Calculated properties

Si(111), with one H on each top Si atom, reaction Si-H* + SiH3(NiPr2) → Si-SiH3* + HNiPr2 (ligand exchange on a hydrogen-ended surface), 1.15 nm² cell
functional: r2SCAN+rVV10
ZPE correction to the activation energy relative to the adsorbed state: 0.10 eV
change in zero-point energy from the separated reactants to the transition state: 0.11 eV
zero-point vibrational energy (ZPVE) correction to the adsorption energy prior to reaction: 0.01 eV
ZPE contribution to ΔE<sub>rxn</sub> (separated products relative to separated reactants): 0.06 eV

α-cristobalite SiO2(101) with 4.9 single silanols per nm², reaction Ga-O-H* + Hf(NMe2)4 → Ga-O-Hf(NMe2)3* + HNMe2 (next cycle's ligand exchange; following O-H* + GaMe3 → O-GaMe2* + CH4 and then O-GaMe2* + H2O → O-GaMe(OH)* + CH4 and then O-GaMe(OH)* + H2O → O-Ga(OH)2* + CH4; the grafted Ga is bonded to one O and one OH of the surface), 1.63 nm² cell
functional: r2SCAN+rVV10
remark: other bonds change too
ZPE(TS) − ZPE(initial state of the path): -0.08 eV
ΔE<sub>ZPE</sub> of the TS with respect to the separated reactants: -0.04 eV
ZPE(separated products) − ZPE(separated reactants): 0.03 eV